First-principles data

Within GGA-PBEsol, Ga substituting for Fe (next to 8 Fe) in Fe3Al in Fm-3m (16.7% Ga) is found to have a mean density of states in a window of roughly ±0.4 eV centred on EF of 1.016 states/eV per atom, a DOS spin polarization near EF of 3.48 %, a cell spin magnetic moment of 2.656 μB and a maximum local spin moment of 2.017 μB. Within HSE03+SOC, a V_Sc^{0} center in Al4ScLa in No. 12 (36-atom supercell) is found to have a mean density of states in a window of roughly ±0.4 eV centred on EF of 0.469 states/eV per atom. A Sb_S center in Mg4STe3 in No. 31 (substituted fraction x = 1/4) was studied in MS1 (remark: doubtful: it includes the strain energy of another functional's geometry), where its substitution energy E_sub equals 3.83 eV. A Cd_Ga center in Al4GaP2As3 in No. 160 (substituted fraction x = 1/4) was studied in GGA-PBEsol (remark: doubtful: the moment doesn't fit the electron count, so bands are partly filled on this k-mesh), where its cell spin magnetic moment equals 0.556 μB and its maximum local spin moment equals 0.082 μB. Within r²SCAN, a two-dimensional structure of stannous sulfide (SnS) in No. 36 (2L) is found to have an electron affinity χ of 3.22 eV. In the lab, SnS (Pnma) shows an electron affinity of 3.65 eV (single crystal, 300 K, XPS and IPES). An As_Se center (site 3 of 5) in Pt2Hf2Se5Te3 in No. 6 (substituted fraction x = 1/10) was studied in r²SCAN+D3(BJ), where its substitution energy E_sub equals 1.46 eV. ZrMn2B2 in I4/mmm was studied in r²SCAN, where its total magnetic moment per atom equals 0.72 μB per atom. Within optB88-vdW, CaLa2Ir in R3m is found to have a mean density of states in a window of roughly ±0.4 eV centred on EF of 1.060 states/eV per atom. Cd substituting for Al in Zr3Ta2AlC2 in P3m1 (1 in 4) was studied in r²SCAN, where its mean density of states in a window of roughly ±0.4 eV centred on EF equals 0.615 states/eV per atom. Within HSE, a Ca_i^{0} center in Ga4InAu3Ca2 in No. 115 (30-atom supercell) is found to have a mean density of states in a window of roughly ±0.4 eV centred on EF of 0.320 states/eV per atom. Within mBEEF, the (10-11) surface of ThCd2 in P6/mmm (15.9 Å film) is found to have a WF of 3.69 eV. A Ti_Sc center in delafossite CuScO2 in No. 166 (substituted fraction x = 1/13) was studied in r²SCAN, where its cell spin magnetic moment equals 1 μB. MgCrF6 in R-3 was studied in LDA+U, where its maximum local spin moment equals 1.938 μB. Rh2Ni2AsP in P4mm was studied in PET-OMat-S (machine-learned potential), where its C44 equals 70.78 GPa, its Poisson's ratio from the Hill-averaged bulk and shear moduli equals 0.341, its speed of sound (longitudinal, polycrystalline) equals 5.729 km s⁻¹, its S-wave velocity of the polycrystalline material equals 2.815 km s⁻¹ and its Debye temperature from elastic constants equals 403.0 K. Within GGA-PBEsol, a V_C^{0} center in RhTa2C in No. 166 (28-atom supercell) is found to have a mean density of states in a window of roughly ±0.4 eV centred on EF of 0.636 states/eV per atom. Within TASK, a Se_Pt^{0} center (site 1 of 3) in PtSe in No. 84 (32-atom supercell) is found to have a computed widest band gap in the vicinity of the Fermi level of 0.232 eV and a computed electronic gap between occupied and empty levels of 0.000 eV.